formula; space group; method; result
Co2Te3S15; R3; PBE; "calculated density 2.87 g/cm3; ΔE vs. competing phases 55 meV/atom; crystal binding energy relative to isolated atoms 3.22 eV atom⁻¹"
NaFe2O3; C2/m; r²SCAN+U; "calculated density 4.84 g/cm3; ΔE vs. competing phases 48 meV/atom; density of states at the Fermi level 0.26 per eV per atom"